Computed values

(001)-oriented Ti4C2O surface in C2/m, no. 12, t_film = 4.6 Å
functional: MACE-MPA-0 (machine-learned potential)
surface energy per unit area: 2.10 J m⁻²

(001)-oriented GdPd2Si surface in Pnma, no. 62, t_film = 8.3 Å
functional: PBEsol
net magnetic moment μ: 1.76 Bohr magnetons per atom

VPd2 in Immm
functional: HSE06
computed band gap Eg: 0.00 eV

MgCd5S6 in P3m1, As substituting for S (site 2 of 6), 1 in 18
functional: r2SCAN-L
remark: doubtful: it includes the strain energy of another functional's geometry
substitution energy: 2.48 eV

AuAg5 in P4/mmm, no. 123
functional: PBEsol
density of states within about 0.2 eV of the Fermi energy: 0.249 states/eV per atom

(100)-oriented TbRh2Ge2 surface in I4/mmm, no. 139, t_film = 8.2 Å
functional: LDA+U
density of states within about 0.2 eV of the Fermi energy: 0.595 states/eV per atom
degree of spin polarisation around EF: 7.20 %
maximum local spin moment: 5.969 Bohr magnetons

BaCaZnIn in F-43m, no. 216, Hf_Ca center, 1-in-8 replacement
functional: HSE06
remark: doubtful
substitution energy: 1.36 eV

GaAlPSb in Cm
functional: PBEsol
shear sound speed (polycrystalline): 2.909 km s⁻¹
elastic-constant Debye temperature TD: 333.1 K

CuSnBiTe3 in P21/m, no. 11
functional: PBEsol
lowest zone-center optical phonon frequency (negative if imaginary): 21.86 cm^-1

disilicon carbide in Cm, no. 8
functional: LDA
density of states within about 0.4 eV of the Fermi energy: 0.114 states/eV per atom

CuCo2Sn2 in P2/c, no. 13
functional: PBEsol
remark: doubtful: it relaxed to a cell whose proportions differ from the given one's by over 8%
density of states within about 0.4 eV of the Fermi energy: 0.698 states/eV per atom
degree of spin polarisation around EF: -12.75 %
maximum local spin moment: 0.413 Bohr magnetons

(11-20)-oriented niobium gallium carbide MAX phase surface, t_film = 6.2 Å
functional: PBEsol
work function: 3.59 eV